When As on Ga's site with added H near the interface of Al2O3 on cation-terminated In0.5Ga0.5As(001) (9.3 Å into the In0.5Ga0.5As from interface 2, the lower cation-terminated (001) face of In0.5Ga0.5As against Al2O3) is calculated with TASK (remark: one site in one model; a metastable level in HSE06; the same calculation in HSE06 missed its lab check), the thermodynamic charge-state transition energy (0/-1) from the valence band top of In0.5Ga0.5As is 0.65 eV. When a P vacancy with added F near the interface of pseudomorphic In0.5Ga0.5As on InP(001) (2.3 Å into the InP from interface 1) is calculated with HSE06 (remark: one site in one model; includes a wider rearrangement of the stack; this method missed its lab check), the thermodynamic charge-state transition energy (+2/0) from the valence band top of In0.5Ga0.5As is 0.27 eV.